DFT results

r²SCAN+rVV10 gives a shorted capacitor of wurtzite ZnO (0001) between Ta-ended TaC(111) electrodes (8 cation planes thick, rock-salt TaC strained to fit the film, single domain) (remark: not checked against measurements; an interface reacted) an out-of-plane strain at the film centre with respect to bulk constrained to the same in-plane lattice of 0.3 %.
RPBE//rev-vdW-DF2 gives H2O on Ru(0001) with 2.9 preadsorbed PF3 per nm² (cell cross-section 1.02 nm^2) (remark: the same calculation in rev-vdW-DF2 missed its lab check on clean surfaces) a surface binding energy of the adsorbate, Eb (negative if bound) of -0.28 eV and a change in adsorbate binding energy from the clean surface (positive = weakened, negative = strengthened) of -0.11 eV.
RPBE//rev-vdW-DF2 gives SiCl4 adsorbed on silicon-terminated CoSi2(111) with a precoverage of 3.4 cyclopentadienyl per nm² (cell cross-section 1.49 nm^2) (remark: the same calculation in rev-vdW-DF2 missed its lab check on clean surfaces; the search may have missed a lower arrangement of the layer) a surface binding energy of the adsorbate, Eb (negative if bound) of 0.29 eV.
rev-vdW-DF2 gives solid Sc(C13H28N3)(C5H5)2 (C13H28N3 has SMILES CC(C)N=C([N-]C(C)C)N(C(C)C)C(C)C) (P21/c molecular solid, 4 f.u. in each primitive cell, hypothetical packing borrowed from the analogous yttrium compound) a ⟨Sc–N⟩ of 2.204 Å, a ⟨Sc–C⟩ of 2.518 Å, a shortest intermolecular C···H distance of 2.66 Å, a minimum intermolecular H–H distance of 2.16 Å and a minimum intermolecular C–C distance of 3.55 Å.
PBE0-D3(BJ)//ωB97X-D3(BJ) gives the gas-phase RhH2Cl + SiH4 ligand-exchange product complex before dissociation into RhH3 and SiH3Cl (spin singlet) (remark: not checked against measurements) an enthalpy relative to the separated reactants at 298 K of -160.0 kJ mol⁻¹.
r²SCAN+rVV10//rev-vdW-DF2 gives SiH4* → SiH3* + H* on F-precovered, Si-terminated NbSi2(10-12) (16.3 F/nm²) (cell cross-section 1.53 nm^2) (remark: the same calculation in rev-vdW-DF2 missed its lab check on clean surfaces' barriers; the layer has a lower arrangement that the search missed; the surface itself rearranges; the layer rearranges into a higher form than its reference, and a lower one may exist; may include a further rebuilding of the surface; it binds differently on the clean surface) an ETS(covered) − ETS(clean), both relative to the gas phase of 2.21 eV.
r²SCAN-D4/SMD//B3LYP-D4 with no outer waters and a literature proton hydration energy gives the aqueous equilibrium [Ca(C4H4O6)(H2O)5] ⇌ [Ca(C4H4O6)(OH)(H2O)4]⁻ + H⁺ (ligand, in any protonation state: L-tartrate) (remark: the same calculation in ωB97M-V/SMD missed its lab check; the method's mean absolute error on like measurements is 4.0 log units) a pK_a at 25 °C of 15.7.
r²SCAN+rVV10 gives single B atom on free-standing 1H-WS2 (monolayer), two S vacancies, one per face, at the shortest possible distance (at the transition state for permeation) (remark: bonds of the sheet break open) a total m_spin of 1 μ_B.
harmonic transition-state theory on r²SCAN+rVV10//rev-vdW-DF2 gives the decomposition of Al(N(CH3)2)2* to Al(N(CH3)2)* and N(CH3)2* on the Al/Ru-terminated (110) surface of RuAl (remark: the same calculation in rev-vdW-DF2 missed its lab check on barriers; the slab's lower magnetic state isn't used) a log10 k_fwd (s⁻¹) at 200 °C of 8.0, a log10 k_fwd (s⁻¹) at 300 °C of 9.1, a log10 k_fwd (s⁻¹) at 400 °C of 10.0 and a lg(k_rev/s⁻¹) at 300 °C, site-normalised, unit coverages of 9.9.
rev-vdW-DF2//r²SCAN+rVV10 gives the etch step (*O)3Si(OH) + H2O(g) + H2O(g) → (*O)2Si(OH)2 + *OH + H2O(g) (H2O breaking the Si-O back bond, with a second H2O as the proton's relay) on amorphous SiO2 with 1.4 × 10¹⁴ free OH groups/cm² (reaction site: Si, initial bonds to O: 1.62, 1.63, 1.65 and 1.66 Å, bond broken: 1.66 Å, cell area: 1.45 nm²) (remark: r2SCAN+rVV10 missed its lab check on barriers; one patch of a glass that a learned potential made; one site of one small amorphous model; the barrier may be largely the molecule's release from another site; the surface is metastable, as it has a lower form) an activation barrier relative to the adsorbed reactants of 0.39 eV, a saddle-point energy relative to the separated-reactant asymptote of -0.85 eV, a reverse barrier height measured from the adsorbed product state of 1.08 eV and an effective activation energy Ea,eff (largest rise from any state to any subsequent state, desorption included) of 0.46 eV.
r²SCAN+rVV10 predicts that a surface Ga atom (bonded to 3 O, and to O of the adsorbate; 0.1 Å below the adsorbate-free surface's top heavy atom) beside intact adsorbed iPrOH on β-Ga2O3 (010) surface without adsorbates (surface coverage 0.73 nm⁻²) (remark: the surface is metastable, as it has a lower form) has a min. Ga-O bond distance of 1.77 Å, a longest Ga-O bond distance of 1.87 Å and a substrate–adsorbate bond distance d(Ga–O) of 1.94 Å.
r2SCAN predicts that interstitial S in TiC (Fm-3m) (most stable site, S takes a site of C and pushes that atom out, S next to 6 Ti, host C displaced off the lattice sites, S taken from S2 gas) (remark: not checked against measurements; the lowest interstitial has a host atom off its site, which may take a high barrier to reach; in the undisturbed crystal it would dissolve less, bind to vacancies much more strongly and perhaps move faster) has a heat of solution without zero-point correction of 2.46 eV and a ZPE-corrected solution energy of 2.52 eV.